MACE-MPA-0 (machine-learned potential) gives Li4Ta3NbO12 (space group R3) an arithmetic mean of the Voigt and Reuss shear moduli of 76.17 GPa, a polycrystalline Young's modulus (Hill) of 186.4 GPa, a highest Gamma-point phonon wavenumber of the calculated cell of 888.4 cm⁻¹, an E$_{mix}$ (ref. LiNbO$_3$ and LiTaO$_3$, both R3c) of -3.599 meV per atom, a Poisson's ratio (Hill) of 0.224 and a longitudinal sound velocity v$_l$ (polycrystalline) of 5.735 km/s. PET-OMat-S (machine-learned potential) gives cubic Sc$_4$Au$_4$SnGe$_3$ (space group P$\bar{4}$3m, #215) an arithmetic mean of the Voigt and Reuss shear moduli of 35.87 GPa, a polycrystalline Young's modulus (Hill) of 95.10 GPa, a highest Gamma-point phonon wavenumber of the calculated cell of 237.2 cm⁻¹, an E$_{mix}$ (ref. ScAuSn and ScAuGe, both F$\bar{4}$3m) of 9.392 meV per atom, a Poisson's ratio (Hill) of 0.325 and a longitudinal sound velocity v$_l$ (polycrystalline) of 4.043 km/s.